Within transition-state theory on r²SCAN+rVV10 (no better than guessing on published processes), the initial uptake of MoO2Cl2 after the inhibitor (dimethylamino)trimethylsilane (100 Pa; a layer with a one-molecule gap in each cell wherever it stays) on pristine Mo(110) against a β-Si₃N₄(0001) surface carrying 6.0 OH and 6.0 NH groups per nm² (precursor pressure of 10 Pa) (remark: this method missed its lab check on sticking probabilities; first steps on ideal surfaces, not a film's selectivity; the slab has a lower form; this approach missed its lab check on selectivity; uptake on Mo(110) may be too high; uptake on hydroxylated Si3N4 may be too high) is found to have a log₁₀ of the uptake-rate ratio of Mo(110) to hydroxylated Si₃N₄ at 250 °C of 3.4, a log₁₀ of the uptake-rate ratio of Mo(110) to hydroxylated Si₃N₄ at 400 °C of 3.6 and a log₁₀ of the uptake-rate ratio of Mo(110) to hydroxylated Si₃N₄ at 550 °C of 3.6.